First-principles data

Calculations on C_i near SiO2 on polar-face 4H-SiC (model 3) (amorphous SiO2 on 4H-SiC(000-1) (C face), interface no. 2, 5.0 Å from the interface into the SiO2, coordinated by 1 O + 1 Si at q = +2 and by 1 O + 2 Si at q = -2) with DFT-r2SCAN (remark: one site in one model; one charge is only metastable; includes a wider rearrangement of the stack; the same calculation in HSE06 missed its lab check) yield an Et − Ev (+1/0), 4H-SiC of -0.33 eV and an Et − Ev (0/-1), 4H-SiC of 3.03 eV.